Task: estimate the CHGNet 0.3.0 (machine-learned potential) result for ordered Sr0.5Ca0.5TiO3 [#121] (+1% uniaxial strain along [110], other dimensions held).
Answer: energy relative to the unstrained cell 0.648 meV/atom and uniaxial stress, positive in tension 2.352 GPa

Q: What does LDA give for VB [Fm-3m] (-2.25% uniaxial strain along [110], other dimensions held)?
A: The density of states at the Fermi level is 0.258 states/eV per atom, the mean Fermi velocity is 4.406 10⁵ m/s, the energy relative to the unstrained cell is 7.225 meV/atom and the uniaxial stress, positive in tension is -11.16 GPa.

Task: estimate the r2SCAN result for ordered Sr0.5Ca0.5Cd2P2 [#12].
Answer: computed smallest direct gap 1.252 eV

Q: What does Tersoff (force field) give for α-quartz SiO2 (+2.4% biaxial strain in the (0001) plane, other dimensions held)?
A: The energy relative to the unstrained cell is 7.916 meV/atom and the mean in-plane stress, positive in tension is 3.816 GPa.